Crystal, Symmetry, Functional, Result
ScTi2AlC, "P4/mmm, tetragonal", r²SCAN, nearest neighbours (Ti–C) 2.10 Å; nearest neighbours (Sc–C) 2.20 Å; nearest neighbours (Sc–Al) 2.98 Å
Ta4Nb3Ni6, "R-3m, rhombohedral", r²SCAN, nearest neighbours (Ni–Ni) 2.40 Å; nearest neighbours (Nb–Ni) 2.57 Å; nearest neighbours (Ta–Ni) 2.65 Å
Y2Hf2Sn2N, I4/mmm, r²SCAN, nearest neighbours (Hf–N) 2.19 Å; nearest neighbours (Y–N) 2.65 Å; nearest neighbours (Hf–Sn) 3.09 Å
MnIn6Cl8, "R-3, rhombohedral", r²SCAN+U+rVV10, nearest neighbours (Mn–Cl) 2.52 Å; nearest neighbours (In–Cl) 2.82 Å
Y2RhIr3Si4, "P-4m2, tetragonal", r²SCAN, nearest neighbours (Ir–Si) 2.39 Å; nearest neighbours (Rh–Si) 2.39 Å; nearest neighbours (Y–Si) 3.11 Å
P2H4I3, "C2/c, monoclinic", r²SCAN+rVV10, nearest neighbours (P–H) 1.42 Å; nearest neighbours (P–I) 2.59 Å
La4IrAsTe2, "P2/m, monoclinic", r²SCAN+rVV10, nearest neighbours (La–Ir) 2.79 Å; nearest neighbours (La–As) 3.01 Å; nearest neighbours (La–Te) 3.24 Å
WMoC2, "Imm2, orthorhombic", r²SCAN, nearest neighbours (W–C) 2.19 Å; nearest neighbours (Mo–C) 2.20 Å
VMo3Se8, "P-6m2, hexagonal", r²SCAN+rVV10, nearest neighbours (V–Se) 2.49 Å; nearest neighbours (Mo–Se) 2.53 Å
FrLi3Po2, "C2/m, monoclinic", r²SCAN+rVV10, nearest neighbours (Li–Po) 2.71 Å; nearest neighbours (Li–Li) 2.74 Å; nearest neighbours (Fr–Li) 4.03 Å
CsNa2NpO5, "Immm, orthorhombic", r²SCAN, nearest neighbours (Np–O) 1.93 Å; nearest neighbours (Na–O) 2.35 Å; nearest neighbours (Cs–O) 3.16 Å
Pa2IBr8, "C2/m, monoclinic", r²SCAN+rVV10, nearest neighbours (Pa–Br) 2.65 Å; nearest neighbours (Pa–I) 3.10 Å
Pd5Cu2Sn, "I4/mmm, tetragonal", r²SCAN, nearest neighbours (Pd–Cu) 2.69 Å; nearest neighbours (Pd–Pd) 2.69 Å; nearest neighbours (Pd–Sn) 2.69 Å
YAgF4, I41md, r²SCAN, nearest neighbours (Y–F) 2.12 Å; nearest neighbours (Ag–F) 2.25 Å
KLiUTe3, "Cmcm, orthorhombic", r²SCAN+rVV10, nearest neighbours (Li–Te) 2.72 Å; nearest neighbours (U–Te) 3.07 Å; nearest neighbours (K–Te) 3.52 Å
C10H10Cl2N2O, P-1, r²SCAN+rVV10, nearest neighbours (H–N) 1.03 Å; nearest neighbours (C–H) 1.08 Å; nearest neighbours (C–O) 1.23 Å; nearest neighbours (C–N) 1.29 Å; nearest neighbours (C–C) 1.39 Å; nearest neighbours (C–Cl) 1.74 Å